[PBEsol] amorphous SiO₂ surface model (OH coverage = 4.1 nm⁻²), band of the rock of CH3 bonded to C (mixed with the rock of CH3 bonded to N; C-C stretch of CH3 bonded to C; the highest in wavenumber of 3 such; 3 modes per cell) at the reacting site before the step O-H* + O-Hf(NEtMe)3* → (O)2Hf(NEtMe)2* + HNEtMe (earlier: Hf(NEtMe)4 binds at O-H and loses NEtMe as HNEtMe), 1.5 nm² supercell (remark: not checked against measurements; one small patch, and a learned potential made the glass; rough, from few k-points): I_IR per cell (in-plane, x + y) = 11 km/mol